DFT results

formula	space group	theory	magnetic moment [μ_B/atom]
InAl2N3	P63mc, hexagonal	r²SCAN	0.00
perovskite SrCeO3	-	HSE06	0.00
Mg3ZnTe4	I-42m, tetragonal	r2SCAN+rVV10	0.00
Rb2Pt(CN)4	P21/c, monoclinic	r2SCAN+rVV10	0.00